Simulation summary

Within DFT (LDA), a freestanding sheet of HfSe2 (hafnium diselenide) (remark: doubtful: it includes the strain energy of another functional's geometry) is found to have a formation energy of -1.1 eV/atom.
A freestanding sheet of GaSe (gallium(II) selenide) was studied in PBEsol+D3(BJ), where its formation energy equals -0.4 eV/atom.
Within DFT-PBE, trigonal MgCdZn2S4 in P3m1 (superlattice with 1/1 periodicity) (remark: doubtful: it includes the strain energy of another functional's geometry) is found to have a formation energy of -0.9 eV/atom.
Within vdW-DF-cx, PdPtGeSi in Pm (1 + 1 superlattice) (remark: doubtful: it includes the strain energy of another functional's geometry) is found to have a formation energy of -0.6 eV/atom.
A freestanding sheet of TiSe2 (titanium diselenide) was studied in r2SCAN+D3(BJ), where its formation energy equals -1.2 eV/atom.
trigonal TiSnSe4 in P3m1 was studied in SevenNet-l3i5+D3(BJ) (machine-learned potential), where its formation energy equals -0.7 eV/atom.
CdHgZn2Se4 in P3m1 (1 + 1 superlattice) was studied in PET-OMat-S (machine-learned potential), where its formation energy equals -0.5 eV/atom.
Within PET-OMAD-S (machine-learned potential), hexagonal PdIr in P-6m2 (superlattice with 3/3 periodicity) is found to have a formation energy of 0.1 eV/atom.
hexagonal Ag3Au3Sn2 in P-6m2 was studied in DFT (LDA) (remark: doubtful: it includes the strain energy of another functional's geometry), where its formation energy equals 0.0 eV/atom.
Within DFT-PBEsol, trigonal H2Cd2O2BrCl in P3m1 (superlattice with 3/3 periodicity) is found to have a formation energy of -1.1 eV/atom.
trigonal Pb4C2SnGe in P3m1 (superlattice with 2/2 periodicity) was studied in DFT (LDA), where its formation energy equals 1.0 eV/atom.
orthorhombic Ga3SbPAs in Pmm2 (superlattice with 1/1 periodicity) was studied in DFT-PBEsol, where its formation energy equals -0.2 eV/atom.
trigonal EuSrAu2As2 in P-3m1 was studied in rSCAN (remark: doubtful: it includes the strain energy of another functional's geometry), where its formation energy equals -1.0 eV/atom.
monoclinic Ag2CuAuPd2Sn2 in Pm (superlattice with 1/1 periodicity) was studied in DFT-PBE (remark: doubtful: it includes the strain energy of another functional's geometry), where its formation energy equals -0.2 eV/atom.
Within MACE-MPA-0 (machine-learned potential), CrS2 in I-42d is found to have a formation energy of -0.4 eV/atom.
TaNbPSbS2 in Pm (2 + 2 superlattice) was studied in PET-OMAD-S (machine-learned potential), where its formation energy equals -0.8 eV/atom.